Computed values

r²SCAN predicts that GaHf4Si3Ta4 (space group P2) has a volume per atom of 17 Å3/atom.
r²SCAN gives Ba2Ge4InPt2Sn (space group P4mm) a volume per atom of 23 Å3/atom.
r²SCAN predicts that Cr3Cs2RbSe6 (space group Cm) has a volume per atom of 26 Å3/atom.
GGA-PBEsol predicts that ReGaSi (space group P4/nmm) has a volume per atom of 14 Å3/atom.
GGA-PBEsol predicts that Al10NiPtTi2 (space group I4/mmm) has a volume per atom of 16 Å3/atom.
GGA-PBEsol gives Au2PdSn4 (space group P-1) a volume per atom of 23 Å3/atom.
MACE-MPA-0 (machine-learned potential) gives Al3Cr4Fe8Ga (space group P-43m) a volume per atom of 12 Å3/atom.
HSE06 gives AgSe4Sr2Y (space group P2/m) a volume per atom of 27 Å3/atom.